Computed values

## CuAu-I ordered InGaAs2 (P-4m2), Ta on Ga's site, In and Ga in alternate (001) planes (the real alloy is mostly random), charge +2
r2SCAN results
remark: such values missed their lab check, which had only other elements; one k-point can split like atoms by about 0.3 eV
initial-state In 3d binding-energy shift from the perfect crystal (mean over 8 atoms 4.2 Å from the defect's centre): 0.54 eV
initial-state Ga 2p binding-energy shift from the perfect crystal (mean over 4 atoms 4.2 Å from the defect's centre): 0.51 eV